When PbCdTe2 [P3m1, trigonal] (at 1 gigapascals) is calculated with PET-OMAD-S+D3(BJ) (machine-learned potential), the mean atomic volume is 37 Å³/atom.
When In4NPAs2 [Cm, monoclinic] (ε_biax = +2% in the (001) plane) is calculated with PET-MAD-S 1.6 (machine-learned potential), the strain energy is 6.177 meV/atom and the direction-averaged in-plane stress σip (positive for tension) is 2.029 GPa.
When Ba5Co2BiO10 [Cm, monoclinic] is calculated with DFT (r2SCAN), the maximum spin magnetic moment on a single atom is 2.810 μ_B.
We ran DFT-PBE on K2AgSbS4 [Fddd] and found that its directionally averaged hole effective mass (harmonic mean) is 1.640 m_e.
When Rb3PBr6 [Fm-3m, cubic] is calculated with B3LYP, the calculated band gap is 3.7 eV.
When GeZr2TiO8 [C2/m] (on the lattice of HfZr2TiO8) is calculated with DFT-PBEsol, the electron effective mass is 0.71 m_e.
When BiGa2N3 [P3m1] is calculated with MACE-MPA-0+D3(BJ) (machine-learned potential), the lowest zone-center optical phonon frequency (negative if imaginary) is 24.10 cm⁻¹.
When In2GaAl3P6 [P3m1, trigonal] is calculated with DFT-PBE (remark: doubtful), the static k value is 12.
We ran SevenNet-0 (machine-learned potential) on PbB2SnO6 [R-3, rhombohedral] and found that its lowest zone-center optical phonon frequency (negative if imaginary) is 76.09 cm⁻¹.
We ran RPBE on ordered Li2Zr0.5Ti0.5SiO5 [P4mm, tetragonal] and found that its directionally averaged hole effective mass (harmonic mean) is 1.614 m_e.
When ordered Sn0.5Ge0.5 [F-43m, cubic] (at 4 gigapascals) is calculated with vdW-DF-C09, the calculated band gap is 0.0 eV.
When Pt2NiCu3 [P-3m1] (-2% biaxial strain in the (0001) plane) is calculated with DFT-PBEsol, the density of states within about 0.2 eV of the Fermi energy is 0.792 states/eV per atom, the spin polarization near the Fermi level is -50.94 % and the maximum spin magnetic moment on a single atom is 0.702 μ_B.